First-principles data

[vdW-DF2] Si2HCl5 (P21/c, monoclinic): V/N = 26 Å^3/atom
[DFT (PBEsol)] PdPtGeSi (P4mm, tetragonal): V/N = 15 Å^3/atom
[r2SCAN meta-GGA] CdAg2GeSeTe3 (Ama2, orthorhombic): configurational energy relative to the ordered Cm structure containing 50% unlike pairs = 5.442 meV atom⁻¹
[optB88-vdW] C6H6IP (P21/m, monoclinic), uniaxial [010] strain of -2.4%, laterally clamped: directional harmonic mean hole mass ⟨1/m_h*⟩⁻¹ = 2.871 m_e
[MVS] Ga4ZnPd3Sr2 (P-4m2, tetragonal): N(E) within ~0.2 eV of E_F = 0.503 states/eV per atom
[DFT (PBEsol)] TiInNaF6 (P312, trigonal) (remark: without LO-TO splitting): highest phonon wavenumber at q = 0 (without LO–TO splitting) = 569 cm^-1
[HSE06 hybrid DFT] α-MoNiO4 (C2/m, monoclinic): V/N = 12 Å^3/atom
[DFT (PBEsol)] PtVSe3Te (C2/m, monoclinic): magnetization M = 0.2 Bohr magnetons per atom